Simulation summary

[r2SCAN] Au₂Zr (I4/mmm): spin moment of Zr = 0.22 μB